DFT results

Within r2SCAN meta-GGA, ZrNb₂MoGe₄ (R-3m) is found to have a volume of 17.3 Å³ per atom. CsCdSb (P6₃mc) was studied in r2SCAN0, where its theoretical band gap equals 1.19 eV. Within r2SCAN meta-GGA, CsScSe₂ (C2/c) (remark: doubtful: two programs disagree under PBEsol) is found to have an electron effective mass of 1.53 electron masses. GeSb2Te4 (R3m) (+2.4% uniaxial strain along [11-20], other dimensions held) was studied in r2SCAN+rVV10, where its energy relative to the unstrained cell equals 3.820 meV/atom and its uniaxial stress, positive in tension equals 1.619 GPa. Within r2SCAN meta-GGA, Au2InSn (Pmmn) (started as P21/m) is found to have a volume of 22.6 Å³ per atom. MoPt4 (R-3m) was studied in MACE-MPA-0 (machine-learned potential) (remark: without LO-TO splitting), where its highest zone-center phonon equals 187 cm⁻¹. Within MACE-MPA-0 (machine-learned potential), BaCu₂P₂ (P4/nmm) (-1.5% equibiaxial strain in (001)) is found to have a volume of 18.3 Å³ per atom. Co3AuN (P-4m2) was studied in r2SCAN meta-GGA (remark: not the ground state), where its density of states within about 0.4 eV of the Fermi level equals 0.993 states/eV per atom and its largest spin moment on one atom equals 1.592 μB. CrAl₃ (I4/mmm) (+2% axial strain in the [001] direction) was studied in DFT-LDA (remark: not the ground state), where its magnetic moment equals 0.43 μB per atom. Within DFT (PBEsol), TaMnNi₂ (P4/mmm) is found to have a magnetic moment of 0.44 μB per atom. Within LDA+SOC, Al₃S₄ (Cmmm) is found to have a theoretical band gap of 0.00 eV. Within r2SCAN meta-GGA, PdAgSn (P4/nmm) (in the PdNiSn lattice) is found to have a density of states within about 0.2 eV of the Fermi level of 0.371 states/eV per atom. Co₂AuSn (P4/mmm) (+2% (100) biaxial strain, out-of-plane dimension fixed) was studied in DFT-LDA, where its density of states within about 0.2 eV of the Fermi level equals 0.963 states/eV per atom, its mean Fermi velocity equals 1.813 10⁵ m/s, its spin polarisation near the Fermi level equals -64.69 %, its largest spin moment on one atom equals 0.617 μB, its energy relative to the unstrained cell equals 14.32 meV/atom and its mean in-plane stress, positive in tension equals 8.130 GPa. SrHOCl (C2/m) was studied in HSE06+BSE, where its binding energy of the lowest direct exciton equals 0.869 eV, its energy of the lowest bright exciton equals 5.562 eV and its refractive index at 589 nm with excitons equals 1.772. MoMnFeGa (F-43m) was studied in HSE06 hybrid DFT, where its theoretical band gap equals 0.00 eV. Within r2SCAN-L, Br (C2/m) (remark: doubtful) is found to have an electron effective mass of 0.42 electron masses.